Computed values

orthorhombic Fe₂Co₃MnNi₂ (space group Pmmm); PBEsol; magnetic moment: 1.71 μB per atom
(11-20)-oriented rhombohedral ordered W₀.₅Mo₀.₅B₂ surface (space group R3m), d_slab = 4.5 Å; PBE; density of states within about 0.2 eV of the Fermi level: 0.251 states/eV per atom
hexagonal close-packed rhodium; PBE; density of states within about 0.4 eV of the Fermi level: 1.717 states/eV per atom
(100)-oriented monoclinic gallium oxide surface, d_slab = 5.9 Å; LDA; surface energy: 0.70 J/m²
monoclinic ordered Sc₀.₇₅In₀.₂₅N (space group C2/m); r2SCAN; lattice constant a: 21.09 Å; lattice constant b: 3.220 Å; lattice constant c: 5.576 Å
MoSn2 (space group P6222); r2SCAN; lattice constant a: 5.211 Å; lattice constant c: 7.448 Å; density: 9.481 g/cm³; mean distance to the nearest neighbour: 2.897 Å; mean distance from Mo to its 10 nearest neighbours: 2.964 Å
(11-20)-oriented rhombohedral TiMoNH surface (space group R3m), d_slab = 4.4 Å; PBE; distance between the film's outermost nuclei: 2.962 Å; shortest distance between two atoms: 1.894 Å
rhombohedral Cu₂PtWO₆ (space group R-3), Va(Cu) (q = 0), 40-atom host supercell; PBEsol; mean outward shift of the defect site's first shell of neighbours: 0.097 Å; largest shift of a host atom: 0.099 Å
monoclinic ZrTa₂C₃ (space group C2/m); PBE; density of states within about 0.4 eV of the Fermi level: 0.293 states/eV per atom
stishovite (silica), (001) surface, d_slab = 12.1 Å; r2SCAN; ionization energy: 6.95 eV; vs experiment: SiO2 (amorphous): ionisation energy = 9.4 eV
trigonal ordered In₀.₅Ga₀.₅P (space group P3m1); MACE-MPA-0+D3(BJ) (machine-learned potential); formation energy: -0.26 eV per atom
monoclinic HfSnS₂Se₂ (space group P2/m); PBE+D3(BJ); bulk modulus: 35 GPa